Pt₂IrY₃Mg₃ [P31m, trigonal], Nᵢ⁰ defect, 27-atom cell
functional: HSE12s
density of states within about 0.4 eV of the Fermi level: 0.476 states/eV per atom

GaIn₄Te₃Se₂ [R3̄m, rhombohedral]
functional: SG4
remark: doubtful: it includes the strain energy of another functional's geometry
formation energy: -0.30 eV/atom

SnHgAg₂Se₂Te₂ [Fmm2, orthorhombic], Ga_Sn defect, 1 in 4
functional: r²SCAN
lattice constant a: 8.568 Å
lattice constant b: 8.958 Å
lattice constant c: 12.71 Å
mean distance from the doped site to its 4 nearest neighbours: 2.537 Å
change in volume per atom: -1.831 %

Pt₂Ta₂Se₅Te₃ [P3m1, trigonal], P_Se defect (site 5 of 5), 1 in 20
functional: rev-vdW-DF2
density of states within about 0.4 eV of the Fermi level: 0.416 states/eV per atom

SnGa₂Sc₅ [Fmmm, orthorhombic], Zn_Sn defect, 1 in 4
functional: r2SCAN+rVV10
substitution energy: 1.67 eV

Hg₁₀SSeTe₈ [P1, triclinic], Sb_Te defect (site 7 of 8), 1 in 16
functional: r²SCAN
remark: doubtful: the moment doesn't fit the electron count, so bands are partly filled on this k-mesh
net spin moment of the cell: 0.613 μB
largest spin moment on one atom: 0.099 μB

Zn₃HgS₃Te [P3m1, trigonal]
functional: r²SCAN
remark: doubtful: the gap is so narrow that the bands may be inverted
hole mass (harmonic mean over directions): 0.241 m_e

Mg2Zn3S5 [Imm2], neutral Zn vacancy (site 2 of 2), 30-atom cell
functional: r2SCAN+D3(BJ)
net spin moment of the cell: 2 μB
largest spin moment on one atom: 0.318 μB

HfAsO4F [C2/m], neutral As interstitial, 28-atom cell
functional: GGA-PBEsol
net spin moment of the cell: 1 μB
largest spin moment on one atom: 0.190 μB

V3Rh2Pt [P4/mmm], (110) surface, 7.6 Å film
functional: optB88-vdW
density of states within about 0.2 eV of the Fermi level: 1.294 states/eV per atom

Sn₄Ir₄In₂Ca, (001) slab, about 14 Å thick (on the ordered crystal's own axes), with Ge for the outermost Sn
functional: GGA-PBEsol
work function: 4.86 eV

germanium disulfide [Fdd2, orthorhombic], Pt_Ge defect (site 2 of 2), 1 in 12
functional: GAM
remark: doubtful: it includes the strain energy of another functional's geometry
substitution energy: 2.38 eV